{"compound": "Zr2Pt intermetallic", "space_group": "Immm", "method": "LDA", "remark": "doubtful: it includes the strain energy of another functional's geometry", "formation energy [eV per atom]": -0.72}
{"compound": "strontium hafnium copper arsenide (SrHfCuAs2)", "space_group": "I-4m2", "method": "PBEsol", "formation energy [eV per atom]": -0.75}
{"compound": "CaFe2Al3 intermetallic", "space_group": "P4/mmm", "system": "[110], [001] shear strain component = +1.12%", "method": "LDA", "magnetic moment [μB per atom]": 0.42}
{"compound": "Ga6AlP3As4", "space_group": "R3m", "method": "r2SCAN", "formation energy [eV per atom]": -0.50}
{"compound": "Pt2Cu5Ag intermetallic", "space_group": "I4/mmm", "method": "HSE12", "remark": "doubtful: the cell and its end members may not have kept one structure", "energy of mixing from PtCu3 and PtAg3 in the Pm-3m structure [meV/atom]": 38.45}
{"compound": "yttrium indium sulfide (Y3InS6)", "space_group": "R3", "method": "SCAN+rVV10", "volume [Å³ per atom]": 24.3}
{"compound": "GaAl2P2Sb", "space_group": "Imm2", "method": "r2SCAN", "volume [Å³ per atom]": 23.1}
{"compound": "La6MnZnN2", "space_group": "I4/mmm", "system": "+2.4% biaxial strain in the (110) plane, other dimensions held", "method": "MACE-MPA-0 (machine-learned potential)", "remark": "without LO-TO splitting", "highest zone-center phonon [cm⁻¹]": 251}